DFT results

Formula, Space group, Method, Hole eff. mass (directional harmonic avg.) [mₑ]
In5GaAlN7, R3m, GGA-PBEsol, 0.646